clean Ru(0001), reaction [C4H9S]* + Ru(dmpd)2 → dmpd* + [C4H9S]Ru(dmpd) (Ru(dmpd)2 = bis(2,4-dimethylpentadienyl)ruthenium) at a full inhibitor layer of butanethiol (bound by BuSH → C4H9S* + ½ H2; 5.7 per nm²), less one molecule per cell,, at a gas pressure of 10 Pa, in a 1.57 nm² simulation cell by transition-state theory on rev-vdW-DF2//r2SCAN+rVV10 (remark: not checked against measurements; from a constrained structure, not a true saddle; with estimated vibrations) => log10 of the rate constant of the reaction from the adsorbed state in s⁻¹ (250 °C) -48.4
quartz (SiO₂) (No. 154), Liᵢ migration, path: the lowest for long-range travel along one line, charge +1 by HSE06 hybrid DFT (remark: not checked against measurements) => lowest principal value of the saddle's elastic dipole less the ground state's orientation average (positive if it expands the crystal) -1.1 eV, middle principal value of the saddle's elastic dipole less the ground state's orientation average (positive if it expands the crystal) -0.9 eV, highest principal value of the saddle's elastic dipole less the ground state's orientation average (positive if it expands the crystal) 1.2 eV
model native oxide of W: a-WO₃, 4.1 OH nm⁻², reaction Ru(cymene)(chd) → Ru(cymene)* + chd (Ru(cymene)(chd) = (1,3-cyclohexadiene)(p-cymene)ruthenium), at a gas pressure of 10 Pa, in a 1.46 nm² simulation cell by transition-state theory on optB88-vdW//r2SCAN+rVV10 (remark: r2SCAN+rVV10 missed its lab check on sticking probabilities; a lower path may exist; an electron probably moves on adsorption; an upper limit; from a constrained structure, not a true saddle; one patch of a glass that a learned potential made; the adsorbed molecule is an ion; with estimated vibrations) => log10 of the net rate per site in s⁻¹, ignoring competing reactions (150 °C) -7.2, log10 of the net rate per site in s⁻¹, ignoring competing reactions (250 °C) -4.8, log10 of the net rate per site in s⁻¹, ignoring competing reactions (350 °C) -4.2, log10 of the net rate per site in s⁻¹, ignoring competing reactions (450 °C) -3.7
AlAs, O in an interstitial position (Oᵢ), 1 × 10²⁰ neutral defects per cubic centimeter by r2SCAN + T-matrix and Boltzmann transport (remark: this method missed its lab check; rough, as an atom is too loosely held to be harmonic) => lattice thermal conductivity at 300 K (with only the defect's force-constant change, as if it had no mass) 45.2 W/(m K)
Al(CH₃)₃Cl* dissociation into Al(CH₃)₂Cl* and CH₃* on the Al/Sc-terminated Al₃Sc(111) surface by harmonic transition-state theory on optB88-vdW//rev-vdW-DF2 (remark: the same calculation in rev-vdW-DF2 missed its lab check on barriers; an adsorbate has partly split) => log10 of the forward rate constant in s⁻¹ (200 °C) 6.5, log10 of the forward rate constant in s⁻¹ (300 °C) 7.4, log10 of the forward rate constant in s⁻¹ (400 °C) 8.1
monoclinic (P21/c) Hf0.5Zr0.5O2 with Al on 6.25% of the cation sites and W on 3.12% of the cation sites, stress-free, one quasi-random Zr15Hf14Al2WO64 cell by r2SCAN+rVV10 (remark: not checked against measurements) => shortest edge of the pseudocubic cell 5.091 Å, middle edge of the pseudocubic cell 5.147 Å, longest edge of the pseudocubic cell 5.301 Å
HfSi(210) surface reaction CH₃NCH₂* → CH₃NCH* + H* (Si-terminated slab, cell edges b < c < a) by optB88-vdW//rev-vdW-DF2 (remark: not checked against measurements) => reaction energy (each species adsorbed separately) 0.06 eV
monoclinic (P21/c) ZrO2 with Ca on 9.38% of the cation sites and compensating vacancies on 4.69% of the O sites, stress-free, one quasi-random Zr29Ca3O61 cell by r2SCAN+rVV10 => effective coordination number of Ca 6.3, mean bond length of Ca 2.326 Å, effective coordination number of Zr 6.4, mean bond length of Zr 2.131 Å, effective coordination number of O 3.3, mean bond length of O 2.141 Å
C5H4Me adsorbate layer on the (211) facet of Ir, periodic surface cell of 1.09 square nanometres by optB88-vdW//rev-vdW-DF2 (remark: not checked against measurements; a forced packing, past saturation) => mean formation energy per adsorbate (3.7 per nm², against CH4(g) and H2(g)) 4.82 eV
a-Al₂O₃ with an OH site density of 7.2 sites/nm², reaction O-H* + TiCl4 → O-TiCl3* + HCl, at a gas pressure of 10 Pa, in a 1.11 nm² simulation cell by transition-state theory on HSE06-D3(BJ)//r2SCAN+rVV10 (remark: r2SCAN+rVV10 missed its lab check on sticking probabilities; one patch of a glass that a learned potential made; other bonds change too; the slab has a lower form; with estimated vibrations) => log10 of the net rate per site in s⁻¹, ignoring competing reactions (150 °C) 4.3, log10 of the net rate per site in s⁻¹, ignoring competing reactions (250 °C) 4.2, log10 of the net rate per site in s⁻¹, ignoring competing reactions (350 °C) 4.2, log10 of the net rate per site in s⁻¹, ignoring competing reactions (450 °C) 4.2
adsorbed CH₃ on Mo(111) by optB88-vdW//rev-vdW-DF2 (remark: the same calculation in rev-vdW-DF2 missed its lab check on binding energies) => harmonic free energy of adsorption at 10 Pa (200 °C) -1.18 eV, harmonic free energy of adsorption at 10 Pa (300 °C) -0.94 eV, harmonic free energy of adsorption at 10 Pa (400 °C) -0.70 eV
single gas-phase pair of neutral Ca atoms, for the lowest-energy unrestricted determinant found by scalar-relativistic r2SCAN => net number of unpaired spins (0.2 Å apart) 2, net number of unpaired spins (0.25 Å apart) 2, net number of unpaired spins (0.3 Å apart) 0.00, net number of unpaired spins (0.35 Å apart) 2, net number of unpaired spins (0.4 Å apart) 2, net number of unpaired spins (0.45 Å apart) 2